First-principles data

According to r²SCAN-D4//ωB97X-D3(BJ), the gas-phase oxidative addition Mo(CH2CHCH2)Cp(CO) + SiH2Cl2 → Mo(CH2CHCH2)(SiH2Cl)CpCl(CO) (remark: the same calculation in ωB97M-V missed its lab check on transition metals' reaction enthalpies) has a ΔH_r(T = 298 K) of -90.5 kJ mol⁻¹.

According to optB88-vdW//PBE0-D3(BJ), the gas-phase reaction SiCl4 → SiCl3 + Cl has a ΔH_r(T = 298 K) of 429.7 kJ mol⁻¹.

According to ωB97M(2)//PBE0-D3(BJ), the gas-phase reaction MoCl4(PMe3)2 + SiH4 → MoHCl3(PMe3)2 + SiH3Cl (remark: not checked against measurements) has a 298 K reaction enthalpy of 15.2 kJ mol⁻¹.

At the CCSD(T)//PBE0-D3(BJ) level, the gas-phase reaction SnH3(CF3) → SnH2 + CHF3 (remark: not checked against measurements) shows a 298 K reaction enthalpy of 30.4 kJ mol⁻¹.

According to ωB97M(2)//PBE0-D3(BJ), the gas-phase reaction Ti(NEt2)4 + SiH4 → TiH(NEt2)3 + SiH3(NEt2) (remark: not checked against measurements) has a 298 K reaction enthalpy of 48.8 kJ mol⁻¹.

At the PBE0-D3(BJ) level, the gas-phase reaction GeMe3(tBu) → GeHMe3 + Me2C=CH2 (remark: not checked against measurements) shows a 298 K reaction enthalpy of 102.2 kJ mol⁻¹ and a reaction entropy ΔS_r (298 K, 1 bar) of 177 J/(mol K).

At the r²SCAN-D4//PBE0-D3(BJ) level, the gas-phase reaction SnMe3(iPr) → SnHMe3 + propene (remark: not checked against measurements) shows a 298 K reaction enthalpy of 93.2 kJ mol⁻¹.

At the r²SCAN-D4//PBE0-D3(BJ) level, the gas-phase reaction Rh(CH2CHCH2)3 → Rh(CH2CHCH2)2 + CH2CHCH2 (remark: not checked against measurements) shows a ΔH_r(T = 298 K) of 208.7 kJ mol⁻¹.

According to RPBE//PBE0-D3(BJ), the gas-phase reaction Al(hfac)I2 → AlI2 + hfac (hfac: hexafluoroacetylacetonate) (remark: not checked against measurements) has a ΔH_r(T = 298 K) of 463.1 kJ mol⁻¹.

According to ωB97M(2)//PBE0-D3(BJ), the gas-phase reaction Al(CH3)2I → Al(CH3) + CH3I (remark: not checked against measurements) has a ΔH_r(T = 298 K) of 313.1 kJ mol⁻¹.

At the PBE0-D3(BJ) level, the gas-phase reaction ZnMe(NiPr2) → ZnMe(NHiPr) + propene (remark: not checked against measurements) shows a 298 K reaction enthalpy of 83.3 kJ mol⁻¹ and a reaction entropy ΔS_r (298 K, 1 bar) of 198 J/(mol K).

At the PBE0-D3(BJ)//ωB97X-D3(BJ) level, the formation of WO(NH2NH)(OH)Cl2 from WO2Cl2 and N2H4 via gas-phase addition (remark: not checked against measurements) shows a ΔH_r(T = 298 K) of -68.4 kJ mol⁻¹.

According to r²SCAN-D4//PBE0-D3(BJ), the gas-phase reaction InH2(OSiMe3) → InH + SiMe3(OH) (remark: not checked against measurements) has a 298 K reaction enthalpy of 69.3 kJ mol⁻¹.

According to ωB97M-V//PBE0-D3(BJ), the gas-phase reaction Ti(N(CH3)2)2Cl2 → Ti(N(CH3)2)Cl2 + N(CH3)2 (remark: not checked against measurements; unsure, as CCSD(T) disagrees) has a ΔH_r(T = 298 K) of 290.4 kJ mol⁻¹.

At the PBE0-D3(BJ) level, the gas-phase reaction GaMe2Cl + H2O → GaMe2(OH) + HCl (remark: not checked against measurements) shows a 298 K reaction enthalpy of 69.1 kJ mol⁻¹ and a reaction entropy ΔS_r (298 K, 1 bar) of 1 J/(mol K).

According to r²SCAN-D4//ωB97X-D3(BJ), the gas-phase ligand exchange Ga(CH3)3 + Zn(C2H5)2 → Ga(C2H5)(CH3)2 + Zn(C2H5)(CH3) (remark: not checked against measurements) has a ΔH_r(T = 298 K) of -5.8 kJ mol⁻¹.

According to rev-vdW-DF2//PBE0-D3(BJ), the gas-phase reaction Cu(dmap)2 → Cu(dmap) + dmap (dmap: 1-dimethylamino-2-propoxide) (remark: not checked against measurements) has a ΔH_r(T = 298 K) of 308.2 kJ mol⁻¹.

At the ωB97M-V//ωB97X-D3(BJ) level, the gas-phase conversion of In(CH3)3 to In(NH2NH)(CH3)2 via protonolysis by N2H4 with release of CH4 shows a ΔH_r(T = 298 K) of -44.8 kJ mol⁻¹, a Gibbs free energy of the products relative to the reactants at 100 °C and 1 bar of -33.6 kJ mol⁻¹, a Gibbs free energy of the products relative to the reactants at 200 °C and 1 bar of -30.7 kJ mol⁻¹, a Gibbs free energy of the products relative to the reactants at 300 °C and 1 bar of -28.0 kJ mol⁻¹ and a Gibbs free energy of the products relative to the reactants at 400 °C and 1 bar of -25.2 kJ mol⁻¹.

At the ωB97M-V//PBE0-D3(BJ) level, the gas-phase reaction Co(EtCp)2 + H2O → Co(EtCp)(OH) + EtCpH (remark: not checked against measurements; a ground state's spin is unsure) shows a 298 K reaction enthalpy of 96.5 kJ mol⁻¹, a ΔG (298 K, 1 bar) of 74 kJ mol⁻¹, a ΔG (500 K, 1 bar) of 59 kJ mol⁻¹ and a ΔG (700 K, 1 bar) of 45 kJ mol⁻¹.

According to r²SCAN-D4//ωB97X-D3(BJ), the gas-phase conversion of SnCl2 to Sn(NH2NH)Cl via protonolysis by N2H4 with release of HCl has a ΔH_r(T = 298 K) of 71.7 kJ mol⁻¹.

According to ωB97M(2)//PBE0-D3(BJ), the gas-phase reaction InMe2(NEtMe) → InMe2(NHMe) + C2H4 (remark: not checked against measurements) has a 298 K reaction enthalpy of 81.5 kJ mol⁻¹.

According to CCSD(T)//ωB97X-D3(BJ), the gas-phase abstraction TiBr4 + SiCl3 → TiBr3 + SiBrCl3 (remark: the same calculation in ωB97M-V missed its lab check on transition metals' reaction enthalpies) has a ΔH_r(T = 298 K) of -72.8 kJ mol⁻¹.

At the PBE0-D3(BJ)//ωB97X-D3(BJ) level, the gas-phase ligand exchange Rh(CH2CHCHCH2)Cp + AlCl3 → Rh(CH2CHCHCH2)Cl + AlCpCl2 (remark: not checked against measurements) shows a ΔH_r(T = 298 K) of 138.3 kJ mol⁻¹.

At the ωB97M-V//ωB97X-D3(BJ) level, the gas-phase silylation MoCl5 + SiHCl3 → Mo(SiCl3)Cl4 + HCl (remark: not checked against measurements) shows a ΔH_r(T = 298 K) of 37.1 kJ mol⁻¹, a Gibbs free energy of the products relative to the reactants at 100 °C and 1 bar of 47.7 kJ mol⁻¹, a Gibbs free energy of the products relative to the reactants at 200 °C and 1 bar of 51.0 kJ mol⁻¹, a Gibbs free energy of the products relative to the reactants at 300 °C and 1 bar of 54.2 kJ mol⁻¹ and a Gibbs free energy of the products relative to the reactants at 400 °C and 1 bar of 57.4 kJ mol⁻¹.